First-principles data

crystal & case & functional & remark & absolute IR intensity A per cell (E-field perpendicular to the surface) [km/mol] \\
\hline
amorphous SiO2 with 4.1 OH per nm² & band of the umbrella of CH3 bonded to N (2 modes per cell) at the reacting site after the step O-H* + O-Hf(C5H5)(NMe2)2* → (O)2Hf(C5H5)(NMe2)* + HNMe2 (earlier: HfCp(NMe2)3 binds at O-H and loses NMe2 as HNMe2), 1.5 nm² cell & r2SCAN+rVV10 & not checked against measurements; one small patch, and a learned potential made the glass; the product may have lower forms & 1.0 \\